Simulation summary

PdCuSn₂ (010) (Pnnm, No. 58), 14.1 Å thick film / DFT-PBE / surface formation energy 0.82 J/m^2